At the HISS level, an O3≡Si• dangling bond near the SiO2/Si0.75Ge0.25(001) interface, with the Si0.75Ge0.25 pseudomorphically strained to Si (3.6 Å into the amorphous SiO2 from interface 2, total charge 0, reaction: Si-H + HF → Si-F + H2) (remark: one path at one site in one model; not checked against measurements) shows an energy of the reaction's starting structure, taking the isolated uncharged passivated site plus HF in vacuum as zero of -0.36 eV, a saddle-point energy measured from the neutral passivated site and a gas-phase HF molecule at infinite separation of 1.51 eV and a reaction energy at infinite separation of reactants and products of -1.36 eV.
According to HSE06, a Si dangling bond (backed by three N) near the interface of Si3N4 on the polar faces of Al0.25Ga0.75N (5.1 Å into the amorphous Si3N4 from interface 2, the N face, (000-1), of Al0.25Ga0.75N against Si3N4, total charge 0, reaction: Si-H + HF → Si-F + H2) (remark: one path at one site in one model; not checked against measurements) has an energy of the reaction's starting structure, taking the isolated uncharged passivated site plus HF in vacuum as zero of 0.24 eV, a saddle-point energy measured from the neutral passivated site and a gas-phase HF molecule at infinite separation of 1.97 eV, a relative energy of the final state (zero = neutral passivated site alone + HF gas) of 1.22 eV and a reaction energy at infinite separation of reactants and products of -1.08 eV.
At the HSE06 level, a near-interface Ge dangling bond with three O back-bonds at GeO2/Ge(001) (3.7 Å into the amorphous GeO2 from interface 2, total charge 0, reaction: Ge-H + HF → Ge-F + H2) (remark: one path at one site in one model; not checked against measurements) shows an energy of the reaction's starting structure, taking the isolated uncharged passivated site plus HF in vacuum as zero of -0.24 eV, a saddle-point energy measured from the neutral passivated site and a gas-phase HF molecule at infinite separation of 1.66 eV, a relative energy of the final state (zero = neutral passivated site alone + HF gas) of -0.18 eV and a reaction energy at infinite separation of reactants and products of -0.17 eV.
According to RPBE, a Si dangling bond (backed by two Ge and one O) near the interface of HfO2/SiO2 on Si0.75Ge0.25(001) strained to Si (0.4 Å into the Si0.75Ge0.25 from interface 4, the lower (001) face of Si0.75Ge0.25 against SiO2, total charge 0, reaction: Si-H + HF → Si-F + H2) (remark: one path at one site in one model; not checked against measurements) has an energy of the reaction's starting structure, taking the isolated uncharged passivated site plus HF in vacuum as zero of -0.29 eV, a saddle-point energy measured from the neutral passivated site and a gas-phase HF molecule at infinite separation of 1.39 eV and a reaction energy at infinite separation of reactants and products of -1.13 eV.
According to HISS, a silicon dangling bond back-bonded to three nitrogen atoms near the interface of Si3N4 on polar GaN faces (1.0 Å into the amorphous Si3N4 from interface 2, the N face, (000-1), of GaN against Si3N4, total charge 0, reaction: Si-H + HF → Si-F + H2) (remark: one path at one site in one model; not checked against measurements) has an energy of the reaction's starting structure, taking the isolated uncharged passivated site plus HF in vacuum as zero of -0.38 eV, a saddle-point energy measured from the neutral passivated site and a gas-phase HF molecule at infinite separation of 1.77 eV, a relative energy of the final state (zero = neutral passivated site alone + HF gas) of -0.23 eV and a reaction energy at infinite separation of reactants and products of -1.32 eV.
At the RPBE level, Si dangling bond back-bonded to two N and one O near the Si4O5N2/Si(001) interface (1.9 Å into the amorphous Si4O5N2 from interface 1, total charge 0, reaction: Si-H + HF → Si-F + H2) (remark: one path at one site in one model; not checked against measurements) shows an energy of the reaction's starting structure, taking the isolated uncharged passivated site plus HF in vacuum as zero of -0.06 eV, a saddle-point energy measured from the neutral passivated site and a gas-phase HF molecule at infinite separation of 1.63 eV, a relative energy of the final state (zero = neutral passivated site alone + HF gas) of -0.93 eV and a reaction energy at infinite separation of reactants and products of -1.03 eV.
At the HISS level, a Si dangling bond (backed by three O) near the interface of SiO2 on the polar faces of 4H-SiC (4.6 Å into the amorphous SiO2 from interface 1, the Si face, (0001), of 4H-SiC against SiO2, total charge 0, reaction: Si-H + HF → Si-F + H2) (remark: one path at one site in one model; not checked against measurements) shows an energy of the reaction's starting structure, taking the isolated uncharged passivated site plus HF in vacuum as zero of -0.20 eV, a saddle-point energy measured from the neutral passivated site and a gas-phase HF molecule at infinite separation of 1.61 eV, a relative energy of the final state (zero = neutral passivated site alone + HF gas) of -1.25 eV and a reaction energy at infinite separation of reactants and products of -1.30 eV.